aqueous hydrolysis of the silicon–nitrogen bond by H2O in silicon nitride modeled as the SiF3-NHSiH3 cluster, pure water, 2 explicit water molecules added, via the associative pathway by LC-ωPBE-D3(BJ)/SMD//B3LYP-D4 (remark: this method missed its lab check; no saddle was found, so a constrained structure stands in for it) → Gibbs energy of the fifth transition state relative to the separated reactants (Si-N breaks, 25 °C) -3.3 kJ/mol
the aqueous cleavage of the Si-N bond of Si(NH2)3-N(SiH3)2 (a cluster model of silicon nitride) by H3PO4 with H3O⁺, 3 further explicit waters, etchant at 1 mol/L, its parts already together, associative path by r²SCAN-D4/SMD//B3LYP-D4 (remark: this method missed its lab check) → Gibbs energy of the fifth transition state relative to the separated reactants (3 H transfers, 25 °C) -87.0 kJ/mol, Gibbs energy of the sixth transition state relative to the separated reactants (Si-N breaks, 25 °C) -88.7 kJ/mol